Computed values

crystal & symmetry & functional & result \\
\hline
KBiCu2F8 & I422 & r2SCAN & spacing between the uppermost valence band and the next one of like spin 0.00 eV \\
tetragonal Ir2ZrScCa & I-4m2, No. 119 & r2SCAN & ΔE_f -0.78 eV per atom \\
tetragonal RhVZr2 & P4/mmm, No. 123 & r2SCAN & Re(ε) at 633 nm -2.6; imaginary permittivity ε″ at 633 nm 23 \\
monoclinic Mn2Ce2C3 & C2/m, No. 12 & r2SCAN & density of states at the Fermi energy 0.50 per eV per atom \\
orthorhombic Ba2CsAt5 & Immm, No. 71 & r²SCAN+rVV10 & average Bader charge of Cs 0.84 e; average Bader charge of Ba 1.45 e; average Bader charge of At -0.75 e \\
BaAg3Si & I4mm & r2SCAN & density of states at the Fermi energy 0.34 per eV per atom \\
cubic In2Ni6Sc3 & Im-3m, No. 229 & r2SCAN & mean Sc Bader volume 13.3 Å³; mean Ni Bader volume 14.1 Å³; mean In Bader volume 23.4 Å³ \\
NbNi9Sn2 & P4/mmm & r2SCAN & bare Drude plasma energy 2.03 eV; lowest bare plasma energy over all polarisations 1.32 eV; first (lowest) plasmon energy 16.31 eV; −ε_1/ε_2 at 633 nm 0.27; solar absorptance of an opaque sample 36 %; luminous transmittance of a 10 nm thick film 20 % \\
cubic RhMgBa2O6 & Fm-3m, No. 225 & r2SCAN & conduction-band density-of-states effective mass 1.0 mₑ; effective density of states for electrons at T = 300 K 2.5e+19 per cm³; energy separation to the next conduction band of the same spin 0.47 eV; valence-band hole effective mass 2.2 mₑ; density-of-states mass m_d* for holes 3.9 mₑ; effective density of states for holes at T = 300 K 1.9e+20 per cm³ \\
tetragonal SnPd4Sr2Sb3 & P-4m2, No. 115 & r2SCAN & R(450 nm) 21 %; R(550 nm) 54 %; R(633 nm) 63 %; R(650 nm) 63 % \\
rhombohedral Ni6Ca3SiB2 & R-3m, No. 166 & r2SCAN & compression modulus 116 GPa \\
orthorhombic Pb3Li14K2O14 & Immm, No. 71 & r2SCAN & shear modulus 41.9 GPa; elastic modulus 107 GPa; Poisson ratio (ν) 0.27; ρ 4.61 g/cm³; bulk modulus (K) 77.4 GPa; A^U 0.26 \\
orthorhombic MnSrBr4 & Cccm, No. 66 & r²SCAN+U+rVV10 & largest on-site spin moment (sphere-integrated) 4.58 μB \\
trigonal Bi2Y3As & P-3m1, No. 164 & r²SCAN+rVV10 & compression modulus 67 GPa \\
monoclinic VPaRbO5 & C2/c, No. 15 & r2SCAN & computed lowest direct bandgap 0.33 eV; computed band gap with SOC 0.24 eV \\
C12H10Cu3N36O2 & P-1 & r²SCAN+rVV10 & energy separation between the spin-up and spin-down valence band maxima 0.31 eV; energy separation between the spin-up and spin-down conduction band minima 0.47 eV \\
La2Mg6Ga3 & P-62m & r2SCAN & σ_abs/V for a small spherical nanoparticle in water at λ = 400–700 nm 16 μm²/μm³; σ_abs/V for a small spherical nanoparticle in water at λ = 700–1350 nm 5.1 μm²/μm³ \\
trigonal ScPbTlCl6 & P-31c, No. 163 & r²SCAN+rVV10 & E_hull 44 meV/atom; cohesive energy 3.80 eV per atom; ρ 4.02 g/cm³; formation energy with SOC -1.791 eV per atom \\
trigonal Ga5AgBa7Se15 & P31c, No. 159 & r²SCAN+rVV10 & E_hull 0.0 meV/atom; cohesive energy 4.24 eV per atom; ρ 5.32 g/cm³ \\
tetragonal Nb4TaBa2O9 & P4/mmm, No. 123 & r2SCAN & magnitude of C_Q(Ta) 2663 MHz; highest nuclear quadrupole resonance frequency of tantalum 571 MHz \\
monoclinic Bi4In & C2/m, No. 12 & r²SCAN+rVV10 & bare Drude plasma energy 5.20 eV; lowest bare plasma energy over all polarisations 3.88 eV; first (lowest) plasmon energy 12.84 eV; −ε_1/ε_2 at 633 nm 1.3; solar absorptance of an opaque sample 19 %; luminous transmittance of a 10 nm thick film 19 % \\
orthorhombic Sr3AsN & Pnma, No. 62 & r²SCAN+rVV10 shifted to the HSE06 gap & computed optical absorption onset relative to E_g 0.16 eV; energy at which direct absorption first reaches 10 per micrometre 2.81 eV; direct-transition absorption coefficient α(589 nm) 2.8 per μm; ideal PCE at 0.5 μm absorber thickness (direct transitions only) 24.3 % \\
monoclinic Al8W2V & C2/m, No. 12 & r2SCAN & average volume per atom 14.8 Å^3/atom \\
trigonal Pt3PdTl2S6 & P-3m1, No. 164 & r2SCAN & mean Tl Bader volume 27.4 Å³; mean Pd Bader volume 14.8 Å³; mean Pt Bader volume 18.8 Å³; mean S Bader volume 22.6 Å³ \\